DFT results

formula & space group & system & theory & remark & result \\
\hline
hexagonal Ti$_{3}$InN$_{2}$ & P6$_{3}$/mmc & (10-10) surface plane & r2SCAN & on (10−10), next to Ti & activation barrier E$_{a}$ for H$_{2}$O(ads) dissociation calculated with the r2SCAN functional 0.44 eV; E$_{ads}$(dissociated H$_{2}$O, adjacent fragments, r2SCAN) -1.74 eV; H$_{2}$O dissociation TS energy (r2SCAN) -0.348 eV \\
Ni2Si3 & P63/mmc & (0001) surface & r2SCAN & on (0001), O next to Si, H to Ni and Si & activation barrier E$_{a}$ for H$_{2}$O(ads) dissociation calculated with the r2SCAN functional 0.32 eV; H$_{2}$O dissociation TS energy (r2SCAN) -0.041 eV \\
TbPt2In & P63/mmc & (11-20) surface & r2SCAN & on (11−20), O next to Tb, H to Pt and Tb & activation barrier E$_{a}$ for H$_{2}$O(ads) dissociation calculated with the r2SCAN functional 0.39 eV; H$_{2}$O dissociation TS energy (r2SCAN) -0.581 eV \\
monoclinic Zr$_{2}$Te & C2/m & (0 0 1) surface plane & r2SCAN & on (001), next to Zr & activation barrier E$_{a}$ for H$_{2}$O(ads) dissociation calculated with the r2SCAN functional 0.60 eV; E$_{ads}$(dissociated H$_{2}$O, adjacent fragments, r2SCAN) -2.05 eV; H$_{2}$O dissociation TS energy (r2SCAN) -0.169 eV \\
HfZr4N4 & I4/m & (001) surface & r2SCAN & on (001), nearest to Zr & activation barrier E$_{a}$ for H$_{2}$O(ads) dissociation calculated with the r2SCAN functional 0.19 eV; H$_{2}$O dissociation TS energy (r2SCAN) -0.542 eV \\
Ni7Pt4 & P-1 & (01-3) surface & r2SCAN & on (01−3), O next to Ni, H to Pt & activation barrier E$_{a}$ for H$_{2}$O(ads) dissociation calculated with the r2SCAN functional 0.70 eV; E$_{a}$(H$_{2}$O(g) dissociative adsorption, r2SCAN) 0.07 eV; E$_{ads}$(dissociated H$_{2}$O, adjacent fragments, r2SCAN) -0.76 eV; H$_{2}$O dissociation TS energy (r2SCAN) 0.071 eV \\
rhombohedral Fe$_{12}$NdB$_{6}$ & R-3m & (02-21) surface plane & r2SCAN & on (02−21), next to Fe and Nd & activation barrier E$_{a}$ for H$_{2}$O(ads) dissociation calculated with the r2SCAN functional 0.37 eV; H$_{2}$O dissociation TS energy (r2SCAN) -0.468 eV \\
tetragonal Ni$_{4}$La$_{2}$GeSb$_{3}$ & P-4m2 & (1 1 2) surface plane & r2SCAN & on (112), O next to La, H to La and Ni & activation barrier E$_{a}$ for H$_{2}$O(ads) dissociation calculated with the r2SCAN functional 0.59 eV; E$_{ads}$(dissociated H$_{2}$O, adjacent fragments, r2SCAN) -1.16 eV; H$_{2}$O dissociation TS energy (r2SCAN) -0.354 eV \\
tetragonal In$_{3}$BiTe$_{4}$ & I4/mmm & (0 0 1) surface plane & r2SCAN & on the InTe side of (001), O next to In, H to Te & activation barrier E$_{a}$ for H$_{2}$O(ads) dissociation calculated with the r2SCAN functional 1.22 eV; E$_{a}$(H$_{2}$O(g) dissociative adsorption, r2SCAN) 0.95 eV; E$_{ads}$(dissociated H$_{2}$O, adjacent fragments, r2SCAN) 0.93 eV; H$_{2}$O dissociation TS energy (r2SCAN) 0.951 eV \\
BiNiSe & P213 & (100) surface & r2SCAN & on (100), O next to Ni, H to Se & activation barrier E$_{a}$ for H$_{2}$O(ads) dissociation calculated with the r2SCAN functional 1.38 eV; E$_{a}$(H$_{2}$O(g) dissociative adsorption, r2SCAN) 1.05 eV; E$_{ads}$(dissociated H$_{2}$O, adjacent fragments, r2SCAN) 0.97 eV; H$_{2}$O dissociation TS energy (r2SCAN) 1.046 eV \\
orthorhombic FeNbB$_{3}$ & Cmcm & (1 3 1) surface plane & r2SCAN & on (131), O next to Nb, H to B and Nb & activation barrier E$_{a}$ for H$_{2}$O(ads) dissociation calculated with the r2SCAN functional 0.83 eV; E$_{a}$(H$_{2}$O(g) dissociative adsorption, r2SCAN) 0.04 eV; H$_{2}$O dissociation TS energy (r2SCAN) 0.037 eV \\
ScZrC2 & R-3m & (10-14) surface & r2SCAN & on (10−14), O next to Sc, H to C and Sc & activation barrier E$_{a}$ for H$_{2}$O(ads) dissociation calculated with the r2SCAN functional 0.27 eV; H$_{2}$O dissociation TS energy (r2SCAN) -0.436 eV \\